Calculated properties

Cu2AgSn (space group Fm-3m), +2.25% biaxial strain in the (001) plane by r2SCAN meta-GGA => density of states within about 0.2 eV of the Fermi level 0.213 states/eV per atom, mean Fermi velocity 12.53 10⁵ m/s, energy relative to the unstrained cell 1.855 meV/atom, mean in-plane stress, positive in tension 0.424 GPa